Task: estimate the ωB97M-V/SMD//B3LYP-D4 result for the aqueous cleavage of the Si-N bond of Si(NH2)2(OH)-NHSiH3 (a cluster model of silicon nitride) by water (helped by H2PO4⁻) (3 further explicit waters, etchant at 1 mol/L, associative path) (remark: this method missed its lab check; probably overstates the barrier, as another protonated group would leave first; ωB97M-V's Si-N barriers are far below those from measured etch rates).
Answer: Gibbs energy of activation at 25 °C taken as the largest increase from the reactants or any preceding minimum 49.5 kJ/mol and log10 of the reaction rate per bond in 1/s from the Eyring equation at 25 °C with 1 M etchant 4.1

Q: What does LC-ωPBE-D3(BJ)/SMD//B3LYP-D4 give for H3O⁺-assisted hydrolysis of Ge(SiH3)(OH)2–SiH3 (a cluster mimicking SiGe) at the Ge–Si bond in water (3 extra explicit H2O, [etchant] = 1 M, direct route, no adduct) (remark: this method missed its lab check; probably too high, as the hydronium must stay beside the bond; ωB97M-V's barriers for Ge and SiGe are far above those from measured etch rates)?
A: The Gibbs energy of activation at 25 °C taken as the largest increase from the reactants or any preceding minimum is 205.5 kJ/mol and the log10 of the reaction rate per bond in 1/s from the Eyring equation at 25 °C with 1 M etchant is -23.2.

Q: What does ωB97M-V/C-PCM//B3LYP-D4 give for the aqueous cleavage of the Ge-O bond of Ge(OH)3-OGe(OH)3 (a cluster model of GeO2) by NH2OH (by its O) (3 further explicit waters, etchant at 1 mol/L, an alternative to the lowest path found, associative path) (remark: this method missed its lab check)?
A: The Gibbs energy of activation at 25 °C taken as the largest increase from the reactants or any preceding minimum is 58.4 kJ/mol.

Task: estimate the r2SCAN-D4/SMD//B3LYP-D4 result for the wet-etch step in which aqueous OH⁻ breaks the Si-Sn bond of the SiGeSn cluster model SiH2(OH)-SnH3 (3 additional explicit waters, etchant concentration 1 mol/L, direct mechanism with no adduct formation, alternative to the lowest-energy path located) (remark: this method missed its lab check).
Answer: Gibbs energy of activation at 25 °C taken as the largest increase from the reactants or any preceding minimum 54.0 kJ/mol